First-principles data

[PBEsol] YbYH2O4 (Pm, monoclinic): Yb-site bond length averaged over the 7 nearest neighbours = 2.279 angstrom